First-principles data

crystal & space group & system & method & remark & result \\
\hline
KNbO3 & Amm2 & As substituting for O (6-fold site), 1 in 18 & WC & - & total spin magnetic moment of the cell 1 Bohr magnetons; largest single-site spin moment (m$_{max}$) 0.699 Bohr magnetons \\
CsOsNO3 & Pnma & P substituting for O (3-fold site), 1 in 12 & DFT-PBEsol & - & total spin magnetic moment of the cell 1 Bohr magnetons; largest single-site spin moment (m$_{max}$) 0.374 Bohr magnetons \\
monoclinic Mo3ReS7Te & Pm, No. 6 & neutral S-site vacancy (V_S) (site 1 of 7), 24-atom cell & HSE12s & - & total spin magnetic moment of the cell 0.000 Bohr magnetons; largest single-site spin moment (m$_{max}$) 0.951 Bohr magnetons \\
antiferrodistortive strontium titanium trioxide & - & In incorporated on the Sr sublattice (InSr), 1/8 substitution & AM05+U & doubtful: the cell's symmetry or starting geometry may have kept it from a lower structure & total spin magnetic moment of the cell 0.999 Bohr magnetons; largest single-site spin moment (m$_{max}$) 0.110 Bohr magnetons \\
corundum-type diindium trisulfide & - & Fe incorporated on the In sublattice (FeIn), 1/16 substitution & GAM & - & total spin magnetic moment of the cell 5.004 Bohr magnetons; largest single-site spin moment (m$_{max}$) 3.724 Bohr magnetons \\
NaTaOCl$_{4}$ & - & neutral Ta vacancy (VTa) in a sheet, 28-atom simulation cell & DFT (LDA) & - & total spin magnetic moment of the cell 0.998 Bohr magnetons; largest single-site spin moment (m$_{max}$) 0.235 Bohr magnetons \\
Li2O & Pnma & As substituting for O, 1 in 16 & BEEF-vdW & - & total spin magnetic moment of the cell 0.999 Bohr magnetons; largest single-site spin moment (m$_{max}$) 0.323 Bohr magnetons \\
rhombohedral CdMnBr$_{4}$ & R-3m, rhombohedral & neutral Br vacancy (VBr) (next to 3 Cd), 24-atom simulation cell & DFT (LDA) & doubtful: the moment doesn't fit the electron count, so bands are partly filled on this k-mesh & total spin magnetic moment of the cell 20.56 Bohr magnetons; largest single-site spin moment (m$_{max}$) 4.336 Bohr magnetons \\
trigonal Mg$_{3}$Cd$_{3}$S$_{4}$Te$_{2}$ & P3m1, trigonal & neutral Cd vacancy (VCd) (next to 1 S and 3 Te), 48-atom simulation cell & PBEsol+D3(BJ) & doubtful & total spin magnetic moment of the cell 0.222 Bohr magnetons; largest single-site spin moment (m$_{max}$) 0.032 Bohr magnetons \\
tetragonal YGe$_{2}$NbO$_{8}$ & I-4m2, tetragonal & Bi incorporated on the Ge sublattice (BiGe) (site 1 of 2), 1/6 substitution & DFT (LDA) & doubtful & total spin magnetic moment of the cell 0.104 Bohr magnetons; largest single-site spin moment (m$_{max}$) 0.015 Bohr magnetons \\
LuGaB2O5N & P1 & middle pair & DFT-r2SCAN & - & total spin magnetic moment of the cell 2 Bohr magnetons; largest single-site spin moment (m$_{max}$) 0.511 Bohr magnetons; E$_{int}$ of the pair (< 0 for attraction) 0.029 eV \\
orthorhombic chromium antimony triselenide (CrSbSe$_{3}$) & Pnma, orthorhombic & Hg incorporated on the Sb sublattice (HgSb), 1/8 substitution & DFT-PBEsol & - & total spin magnetic moment of the cell 23 Bohr magnetons; largest single-site spin moment (m$_{max}$) 2.839 Bohr magnetons \\
germanium(II) selenide (GeSe) & - & Al incorporated on the Ge sublattice (AlGe) in a sheet, 11.1% Al substitution & DFT (LDA) & doubtful & total spin magnetic moment of the cell 0.365 Bohr magnetons; largest single-site spin moment (m$_{max}$) 0.024 Bohr magnetons \\
trigonal CdZn$_{2}$Se$_{3}$ & P3m1, trigonal & Sb incorporated on the Cd sublattice (SbCd), 1/4 substitution & DFT (LDA) & doubtful: the moment doesn't fit the electron count, so bands are partly filled on this k-mesh & total spin magnetic moment of the cell 0.805 Bohr magnetons; largest single-site spin moment (m$_{max}$) 0.148 Bohr magnetons \\
rhombohedral Cd$_{5}$Zn$_{3}$S$_{6}$Te$_{2}$ & R3m, rhombohedral & neutral S vacancy (VS) (site 5 of 6), 48-atom simulation cell & r2SCAN+D3(BJ) & - & total spin magnetic moment of the cell 0.000 Bohr magnetons; largest single-site spin moment (m$_{max}$) 0.000 Bohr magnetons \\
tetragonal zirconium orthogermanate (ZrGeO$_{4}$) & I4$_{1}$/a, tetragonal & Li incorporated on the Ge sublattice (LiGe), 1/10 substitution & N12 & - & total spin magnetic moment of the cell 3 Bohr magnetons; largest single-site spin moment (m$_{max}$) 0.446 Bohr magnetons \\
tetragonal Cs2AsBr5 & I4mm, No. 107 & neutral Br-site vacancy (V_Br) (site 1 of 2), 32-atom cell & mBEEF & - & total spin magnetic moment of the cell 1 Bohr magnetons; largest single-site spin moment (m$_{max}$) 0.428 Bohr magnetons \\
tavorite LiCoSO$_{4}$F & - & Fe incorporated on the Co sublattice (FeCo) (site 1 of 2), 1/4 substitution & DFT-PBEsol & - & total spin magnetic moment of the cell 13 Bohr magnetons; largest single-site spin moment (m$_{max}$) 3.598 Bohr magnetons \\
tetragonal Ni$_{8}$Ge & I4/mmm, tetragonal & neutral Ni vacancy (VNi) (next to 2 Ge and 10 Ni), 27-atom simulation cell & BEEF-vdW & doubtful & total spin magnetic moment of the cell 7.198 Bohr magnetons \\
NaGeBiTe3 & P3m1 & neutral Bi interstitial, 24-atom cell & SCAN+rVV10 & doubtful: the moment doesn't fit the electron count, so bands are partly filled on this k-mesh & total spin magnetic moment of the cell 0.564 Bohr magnetons; largest single-site spin moment (m$_{max}$) 0.052 Bohr magnetons \\
LuGaB2O6 & R-3 & N substituting for O, 8.33% N & DFT-PBEsol & - & total spin magnetic moment of the cell 1 Bohr magnetons; largest single-site spin moment (m$_{max}$) 0.459 Bohr magnetons \\
anti-K2NiF4-type K$_{4}$OBr$_{2}$ & - & Se incorporated on the Br sublattice (SeBr), 1/10 substitution & r2SCAN+D3(BJ) & - & total spin magnetic moment of the cell 1 Bohr magnetons; largest single-site spin moment (m$_{max}$) 0.211 Bohr magnetons \\
triclinic BaWN$_{3}$ & P1, triclinic & O incorporated on the N sublattice (ON) (site 5 of 6), 1/18 substitution & DFT-PBEsol & - & total spin magnetic moment of the cell 1 Bohr magnetons; largest single-site spin moment (m$_{max}$) 0.201 Bohr magnetons \\
tetragonal Cr$_{2}$MnPd$_{9}$ & P4/mmm, tetragonal & Cu incorporated on the Pd sublattice (CuPd) (site 3 of 4), 1/36 substitution & EV93 & doubtful & total spin magnetic moment of the cell 41.4 Bohr magnetons \\